{"compound": "the gas-phase protolysis W(CH3)4(OH)2 + H2O → W(CH3)3(OH)3 + CH4", "method": "PBE0-D3(BJ)//ωB97X-D3(BJ)", "remark": "the same calculation in ωB97M-V missed its lab check on activation energies", "activation enthalpy ΔH‡ at 298 K for the singlet pathway from isolated reactants [kJ mol⁻¹]": 55.2}
{"compound": "interstitial Pd in amorphous Si3N4", "system": "charge: 0, configurational average over supercells", "method": "r2SCAN+rVV10 on r2SCAN geometries", "remark": "not checked against measurements; a learned potential made the glass; the guest binds to a flaw of the glass in some cells; the glass settles at the lowest site, which raises the barrier", "activation barrier for moving 10 Å from the ground-state site [eV]": 2.93}
{"compound": "aqueous conversion of [Pb(C2HO4)(H2O)2]⁺ (distorted seesaw, singlet, ligand bound by 2 carboxyl O, protonated at carboxyl O) to [Pb(C2HO4)(H2O)3]⁺ (square pyramidal, singlet, ligand bound by 2 carboxyl O, protonated at carboxyl O)", "system": "balanced by liquid water; ligand, in any protonation state: oxalate", "method": "LC-ωPBE-D3(BJ)/SMD//B3LYP-D4 with no outer waters", "remark": "not checked against measurements", "change in standard Gibbs free energy at 25 °C [kJ mol⁻¹]": 15.9}
{"compound": "interstitial Mg in amorphous TiB2", "system": "geometry-optimized from the largest cavities, site average", "method": "DFT-r2SCAN", "remark": "this method missed its lab check; a learned potential made the glass; the glass settled further at some sites; other atoms move most in some hops; an estimate, as the glass settled further at some sites; single hops understate the barrier to diffusion", "solution energy at the saddle point of the lowest-barrier hop, relative to bulk Mg [eV]": 4.32}
{"compound": "bare Au(100) following chlorine adsorption, 11.9 × 10¹⁴ cm⁻² Cl added", "system": "removal of one surface atom as AuCl2(g), 1.34 nm² supercell", "method": "RPBE//r2SCAN+rVV10", "remark": "not checked against measurements; a rebuilt layer, which a real surface needn't reach; an upper bound", "E_rem, lowest value among the sites found, any ligands sourced from the surface [eV]": -0.51}
{"compound": "baddeleyite (zirconia)", "system": "vacancy-niobium pair (V_O–Nb_Zr), charge +2, spin 1/2, on the O site with 3 Zr at a mean 2.09 Å, about C1 symmetry, nucleus: Zr with 7 O at 2.05 to 2.28 Å, 3.4 Å from the atom with the most spin", "method": "DD-PBE0 on HSE06 geometries", "remark": "not checked against measurements", "quadrupolar coupling constant of ⁹¹Zr [MHz]": -31.1}
{"compound": "hafnium carbide", "space_group": "Fm-3m, cubic", "system": "tin diffusion by exchange with a vacancy, replacing hafnium, with a hafnium-site vacancy as its partner", "method": "RPBE on r2SCAN geometries", "remark": "not checked against measurements; a lower resting form isn't counted; a lower path may be missing; activation energies built on it missed their lab check", "migration barrier in all three dimensions [eV]": 5.34, "energy of the highest solute–vacancy exchange transition state above the lowest-energy solute–vacancy pair [eV]": 2.01}
{"compound": "α-AlF3(01-12) decorated with a single added AlF3 unit", "system": "ligand transfer F* + Ga(NMe2)3 → NMe2* + GaF(NMe2)2, which hands NMe2 to the added Al atom (originally bonded to 5 F), 1.92 nm² supercell", "method": "ωB97M-V//r2SCAN+rVV10", "remark": "r2SCAN+rVV10 missed its lab check on barriers; a higher saddle may lie on the way; the product has a lower form; the saddle may be that of another motion", "max_(i<j) (Ej − Ei) along the reaction path, including desorption [eV]": 3.02}
{"compound": "α-Al2O3", "system": "Bi on Al's site, charge +2, no free-carrier scattering, averaged over directions", "method": "PBEsol (partly with r2SCAN force constants) + T-matrix and Boltzmann transport", "remark": "the same calculation in r2SCAN missed its lab check on dopants that give free carriers; the defect's scattering is probably a little low; may not be converged in the phonon mesh", "critical defect density nc for a 10% loss of lattice thermal conductivity (LTC) at room temperature [cm⁻³]": 1.2e+19, "critical defect density nc for a 50% loss of lattice thermal conductivity (LTC) at room temperature [cm⁻³]": 2.1e+20}
{"compound": "aqueous-phase deprotonation [Bi(H3SiO4)(H2O)7]²⁺ → [Bi(H3SiO4)(OH)(H2O)5]⁺ + H⁺ + H2O", "system": "ligand, in any protonation state: silicate", "method": "PBE0-D3(BJ)/SMD//B3LYP-D4 with no outer waters and a literature proton hydration energy", "remark": "the same calculation in ωB97M-V/SMD missed its lab check; the method's mean absolute error on like measurements is 4.1 log units", "−log Ka at 25 °C": 1.9}
{"compound": "the product complex of the gas-phase ligand exchange TaH(CH3)3Cl + SiH4 → TaH2(CH3)3 + SiH3Cl", "system": "singlet", "method": "ωB97X-D3(BJ)", "ΔS(298 K, 1 bar) relative to separated reactants [J/(mol K)]": -154.3, "bond length d_Ta–Si of the additional bond between the two reacting species [Å]": 2.64, "order of the additional tantalum-silicon bond between the two reacting species from Mayer analysis": 0.64, "bond length d_Ta–H of the additional bond between the two reacting species [Å]": 1.81, "order of the additional tantalum-hydrogen bond between the two reacting species from Mayer analysis": 0.59, "bond length d_H–Si of the additional bond between the two reacting species [Å]": 1.74}
{"compound": "Ir(acac)3* on the Ir(100) surface", "system": "acac: acetylacetonate", "method": "RPBE//rev-vdW-DF2", "remark": "the same calculation in rev-vdW-DF2 missed its lab check", "adsorption energy E_ads (negative = bound) [eV]": 0.43, "formation energy relative to Ir(s), CH4(g), H2O(g) and H2(g) [eV]": 20.65}
{"compound": "Me-amd adsorbed on Si-terminated NiSi2(111) precovered with 5.2 Cl per nm²", "system": "1.15 nm² cell, Me-amd: N,N'-dimethylacetamidinate", "method": "optB88-vdW//rev-vdW-DF2", "remark": "the same calculation in rev-vdW-DF2 missed its lab check on clean surfaces", "formation energy (gas-phase references: CH4, NH3, H2) [eV]": 2.38, "ΔΔE_ads vs. clean surface (positive = weaker binding) [eV]": -0.51}
{"compound": "β-gallium oxide", "system": "vacancy-nitrogen pair (V_Ga–N_O), Ga site with 4 O neighbours at a mean 1.84 Å and O site with 3 Ga neighbours at a mean 1.91 Å, magnetic moment 1 μ_B at q = +3 and 0 μ_B at q = +2, metastable configuration at q = +2", "method": "HISS", "remark": "one charge is never the lowest (negative U); the same atoms are lower as another defect; it has rearranged away from the named sites; the host also self-traps holes; such barriers missed their lab check, and real ones can be far lower", "classical h⁺ capture barrier (CCD curve crossing, q_initial = +2) [eV]": 0.05, "hole capture barrier from Marcus theory (initial charge state +2) [eV]": 0.03}
{"compound": "scission of the Si-N bond of Si(OH)3-NH2 (a Si3N4 model cluster) by HF2⁻ in aqueous solution", "system": "1 M etchant, 4 more waters treated explicitly, associative channel", "method": "ωB97M-V/SMD//B3LYP-D4", "remark": "this method missed its lab check", "Eel(reactant complex) − Eel(separated reactants) [kJ mol⁻¹]": -66.2, "electronic energy of the Si–F bond-forming first transition state with respect to the separated reactants [kJ mol⁻¹]": -51.9, "electronic energy of the intermediate adduct with respect to the isolated reactants [kJ mol⁻¹]": -112.0, "electronic energy of the second transition state (Si–N bond breaking) with respect to the isolated reactants [kJ mol⁻¹]": -91.4, "electronic energy change from the isolated reactants to the product complex [kJ mol⁻¹]": -113.8}
{"compound": "Zn-doped InSb (F-43m, 4.5×10²⁰ cm⁻³, 3.12% of In sites substituted)", "system": "periodically repeated neutral impurity, at the pure host's r2SCAN+rVV10 lattice constants, SOC not included", "method": "LAK on r2SCAN geometries", "remark": "not checked against measurements", "Fermi level position below the valence band maximum of the undoped host at the same hole concentration with a jellium background [eV]": 0.198}
{"compound": "bare monoclinic HfO2(-111)", "system": "C atom (in C11H10Co2O5; bonded to O and Co; one of 4 alike) of the adsorbed product of the step CCTBA → CO* + C11H10Co2O5* (CCTBA dissociates at its Co-C bond), coverage 0.76 per nm²", "method": "r2SCAN ΔSCF on r2SCAN+rVV10 geometries", "remark": "its lab check passed, but had no case like this; the product may have lower forms; less sure, as electrons probably drifted into a level that the hole pulls down", "C 1s BE (vs. E_vac of the adsorbate-free surface, one-point calibration to experiment) [eV]": 292.60}
{"compound": "SiH2I adsorbed on Si-terminated tetragonal WSi2(112) precovered with 14.5 Si per nm²", "system": "1.24 nm² cell", "method": "rev-vdW-DF2", "remark": "this method missed its lab check on clean surfaces; an adsorbed state may be short-lived; the search may have missed a lower arrangement of the layer", "formation energy (gas-phase references: SiH4, HI, H2) [eV]": -1.79}
{"compound": "AlN(10-10), with one NH2 on each top Al and one H on each top N", "system": "Cl atom (in Cl3Si; bonded to Si; Cl-Si 2.09 Å; one of 2 alike) of the adsorbed product of the step N-H* + SiCl4 → N-SiCl3* + HCl, coverage 1.08 per nm²", "method": "r2SCAN+rVV10", "remark": "the product may have lower forms", "Δz above the uppermost heavy atom of the adsorbate-free surface [Å]": 2.7}
{"compound": "amorphous In-Zn oxide (In:Zn = 5:1)", "system": "O atom (neighbours In at 2.08 Å (which has 5 O), Zn at 2.11 Å (4 O), In at 2.20 Å (5 O), In at 2.36 Å (6 O); 2.85 Å from the defect) at an O vacancy (charge 0; the missing O was bonded to 2 In and 1 Zn; nearest metals Zn at 1.7 Å, In at 2.1 Å, In at 2.5 Å, Zn at 2.7 Å and In at 3.0 Å)", "method": "r2SCAN ΔSCF", "remark": "not checked against measurements; a learned potential made the glass; it may ionize in a larger cell", "ΔEB(O 1s) with respect to the pristine-film O average [eV]": 0.25}
{"compound": "one N2 molecule on free-standing pristine graphene", "method": "r2SCAN+rVV10", "remark": "bonds of the sheet break open; the gas bonds to the opening on its way, and may stay there", "ΔE_ZPE from the free gas to the transition state for permeation [eV]": 0.187}
{"compound": "amorphous Ga-Zn oxide (Ga:Zn = 1:1)", "system": "O atom (neighbours Ga at 1.88 Å (which has 4 O), Zn at 2.01 Å (4 O), Zn at 2.04 Å (4 O), Zn at 2.07 Å (4 O); 3.14 Å from the defect) at an O vacancy (charge +2; the missing O was bonded to 2 Ga and 1 Zn; nearest metals Ga at 3.0 Å, Zn at 3.0 Å, Ga at 3.0 Å, Ga at 3.0 Å and Ga at 3.7 Å)", "method": "r2SCAN with half a core hole", "remark": "such values missed their lab check; a learned potential made the glass; includes a lasting rearrangement of the glass", "ΔE_onset (O K-edge XAS, relative to the same atom without the defect) [eV]": 1.02, "O K-edge XANES centroid shift (same atom, with defect minus without) [eV]": 0.25}
{"compound": "clean InP(110)", "system": "surface P atom (bonded to H and 3 In; 0.4 Å below the adsorbate-free surface's top heavy atom) beside the adsorbed product of the step NH3 → NH2* + H* (NH3 dissociates at a bond to H), 0.68 nm⁻² coverage", "method": "r2SCAN+rVV10", "remark": "the product may have lower forms", "d(P–H) [Å]": 1.42, "shortest P–In bond length [Å]": 2.53, "maximum bond distance r_max(P–In) [Å]": 2.66}
{"compound": "reduced-density amorphous InGaZnO4 (ρ = 4.75 g cm⁻³)", "system": "O atom (bonded to 2 In and 1 Ga; to 1 In, 1 Ga and 2 Zn without the defect; 1.73 Å from the defect) at an O vacancy (charge +2; the missing O was bonded to 3 In and 1 Ga; nearest metals In at 2.0 Å, In at 2.2 Å, Ga at 2.4 Å, In at 2.8 Å and Zn at 3.6 Å)", "method": "DFT-r2SCAN", "remark": "not checked against measurements; a learned potential made the glass; includes a lasting rearrangement of the glass; without the cell's charged background, about 0.2 eV higher per unit of positive charge; with the core hole its sign may differ", "initial-state O 1s core-level binding energy shift relative to the O average in the defect-free film [eV]": -0.02, "O 1s BE shift (initial state only, same atom, defective minus pristine) [eV]": -0.26}